tetragonal O<sub>2</sub>SbSc<sub>2</sub> (I4/mmm), germanium substitutional on antimony, 1 out of 5 by DFT (LDA) => mean density of states in a window of roughly ±0.4 eV centred on E<sub>F</sub> 0.174 states/eV per atom
orthorhombic CsGaHg<sub>2</sub>Se<sub>4</sub> (I222), (001) facet, 9.1 Å thick film by DFT-PBEsol => valence band maximum below the vacuum level 5.57 eV
TiMoC (R3m), (11-20) surface, 9.1 Å film by hybrid DFT (HSE06) => computed bandgap energy 0.00 eV
orthorhombic AsCu<sub>3</sub>Te<sub>4</sub> (Pmn2<sub>1</sub>) by BEEF-vdW => mean density of states in a window of roughly ±0.4 eV centred on E<sub>F</sub> 0.444 states/eV per atom
orthorhombic AuBiRb<sub>2</sub> (Cmcm) by DFT (r2SCAN) => computed largest energy gap near the Fermi level 1.146 eV, computed occupied-unoccupied gap 1.146 eV
monoclinic N<sub>6</sub>NbTa<sub>7</sub> (C2/m) by DFT-PBEsol => B<sub>0</sub> 330 GPa
rhombohedral Ba<sub>2</sub>CaSr (R3m) by r2SCAN+SOC (remark: doubtful: it includes the strain energy of another functional's geometry) => formation enthalpy 0.05 eV per atom
orthorhombic Cu<sub>2</sub>NiO<sub>3</sub> (Pmmn), (010) facet, 9.3 Å thick film by DFT (LDA) (remark: not the ground state; doubtful: it includes the strain energy of another functional's geometry) => specific surface energy 1.06 J m-2
Sn2Si4C3Ge3 (P1), neutral Si-on-Sn antisite (next to 1 C), 24-atom cell, from the pure elements by optB88-vdW (remark: doubtful: it includes the strain energy of another functional's geometry) => formation enthalpy -0.95 eV
monoclinic FeNi<sub>6</sub>Pd<sub>2</sub> (C2/m), (010) facet, 3.6 Å thick film by EAM (force field) => specific surface energy 1.76 J m-2
monoclinic C<sub>2</sub>Hf<sub>3</sub>N<sub>2</sub>Zr<sub>5</sub> (C2) by MACE-MPA-0 (machine-learned potential) => B<sub>0</sub> 151 GPa
1T-NbSe<sub>2</sub> (P-3m1), scandium substitutional on niobium, 25% Sc-doped by rVV10 => mean density of states in a window of roughly ±0.4 eV centred on E<sub>F</sub> 0.490 states/eV per atom
monoclinic AgLa<sub>3</sub>O<sub>6</sub> (P2/m) by HSEsol => conduction-band effective mass 1.19 m_e
orthorhombic AgAuBr<sub>3</sub>Cl<sub>3</sub>Cs<sub>2</sub> (Fmm2) by DFT (LDA) (remark: doubtful: it includes the strain energy of another functional's geometry) => formation enthalpy -1.21 eV per atom
CoAu2CuSn4 (P2/m), Pt substituting for Cu, 1 in 4 by optB88-vdW => mean density of states in a window of roughly ±0.4 eV centred on E<sub>F</sub> 0.495 states/eV per atom
trigonal Co<sub>3</sub>La<sub>7</sub>Y (P3), neutral cobalt-site vacancy, 33-atom supercell, referenced to the pure elements by BLYP (remark: doubtful: it includes the strain energy of another functional's geometry) => formation enthalpy 0.25 eV
cubic K<sub>2</sub>PRb (Fm-3m) by hybrid DFT (HSE06) => conduction-band effective mass 0.18 m_e
Cs4Sb2O5 (Cm), neutral Cs vacancy (site 4 of 4), 44-atom cell, from the pure elements by hybrid DFT (HSE06) (remark: doubtful: it includes the strain energy of another functional's geometry) => formation enthalpy 3.74 eV
monoclinic Ac<sub>4</sub>Ag<sub>3</sub>CuO<sub>4</sub>S<sub>3</sub>Se (Cm) by MACE-MPA-0 (machine-learned potential) => Voigt–Reuss–Hill shear modulus 29.55 GPa, E<sub>VRH</sub> 77.20 GPa, highest zone-center phonon frequency of the computed cell 478.6 1/cm, ΔH<sub>mix</sub> relative to Ac<sub>4</sub>Cu<sub>4</sub>O<sub>4</sub>SeS<sub>3</sub> (I4mm) and Ac<sub>4</sub>Ag<sub>4</sub>O<sub>4</sub>SeS<sub>3</sub> (I4mm) 7.080 meV per atom, VRH Poisson's ratio 0.306, polycrystalline P-wave velocity 3.675 km s⁻¹
C40 Si<sub>2</sub>W, germanium substitutional on silicon, 1 out of 18 by r2SCANh => computed largest energy gap near the Fermi level 0.521 eV, computed occupied-unoccupied gap 0.521 eV; vs measured: Si2W (hexagonal, P6222): band gap 0.4 eV (film, thermal gap from intrinsic region above 800 K, metastable phase, sheet resistivity vs temperature)
Nb5CrMn4 (P4/mmm), (110) surface, 8.6 Å film by HSE12 (remark: doubtful) => work function 4.39 eV
trigonal Fe<sub>2</sub>MnNi (P3m1), (11-20) facet, 7.3 Å thick film by HSE12s => total magnetic moment per atom 2.92 Bohr magnetons per atom
YbPtSb (F-43m), (110) surface, 11.5 Å film by DFT (r2SCAN) => computed bandgap energy 0.00 eV
CrWCN (P3m1) by PBEsol+DMFT => maximum long-time d-shell magnetic moment in the paramagnetic phase 0.361 μ_B, max. instantaneous d moment 1.956 μ_B